gas-phase dissociation Si(iPr)Cl3 → SiCl3 + iPr by PBE0-D3(BJ)//ωB97X-D3(BJ) (remark: not checked against measurements) -> ΔE$_{diss}$(0 K) 3.54 eV
gas-phase dissociation Et2S2 → CH3CH2S + CH3CH2S, parent molecule: diethyl disulfide by PBE0-D3(BJ)//ωB97X-D3(BJ) (remark: not checked against measurements) -> ΔE$_{diss}$(0 K) 2.76 eV
Rh(NH$_3$) + CO dissociation channel of the isolated Rh(CO)(NH$_3$) molecule by B2GP-PLYP-D3(BJ)//ωB97X-D3(BJ) (remark: not checked against measurements) -> ΔE$_{diss}$(0 K) 2.90 eV
the gas-phase dissociation Co(CO)(NO)(PH3) → Co(CO)(PH3) + NO by CCSD(T)//ωB97X-D3(BJ) (remark: not checked against measurements; some of this molecule's thresholds have a large triples correction) -> ΔE$_{diss}$(0 K) 1.85 eV